a-Si48H28C18N6 (density 1.951 g/cm³) was studied in r²SCAN+rVV10 (remark: a learned potential made the glass; the alloy has partly unmixed), where its harmonic heat capacity at 100 K equals 0.301 J/g·K, its harmonic heat capacity at 150 K equals 0.480 J/g·K, its harmonic heat capacity at 200 K equals 0.630 J/g·K, its harmonic heat capacity at 250 K equals 0.753 J/g·K, its harmonic heat capacity at 300 K equals 0.853 J/g·K and its harmonic heat capacity at 400 K equals 1.00 J/g·K. A C-on-O substitution (C(O)) in a-Al40O60 (site-averaged, E_F at VBM, referenced to graphite and molecular O2) was studied in r2SCAN meta-GGA (remark: the same calculation in HSE06 failed its lab check; a learned potential made the glass), where its formation energy in charge state +2 equals 5.25 eV, its formation energy in charge state +1 equals 7.05 eV, its formation energy in charge state 0 equals 9.05 eV, its formation energy in charge state -1 equals 11.15 eV and its formation energy in charge state -2 equals 14.69 eV.